Computed values

| Formula | Case | Functional | Remark | H–N distance between the reacting atoms in the transition state [angstrom] | Hf–O distance between the reacting atoms in the transition state [angstrom] | O–H distance between the reacting atoms in the transition state [angstrom] | Hf–N distance between the reacting atoms in the transition state [angstrom] |
|---|---|---|---|---|---|---|---|
| amorphous SiO2 with 4.1 OH per nm² | reaction O-H* + HfCp(NMe2)3 → O-Hf(C5H5)(NMe2)2* + HNMe2 (HfCp(NMe2)3 = (cyclopentadienyl)tris(dimethylamido)hafnium) at a full inhibitor layer of octylphosphonic acid (bound by OctPO3H2 + OH* → PC8H18O3* + H2O; 4.1 per nm²), less one molecule per cell,, 1.45 nm² cell | r2SCAN+rVV10 | one patch of a glass that a learned potential made; the reference layer relaxed to a lower form; the slab has a lower form | 1.03 | 2.88 | 1.71 | 2.35 |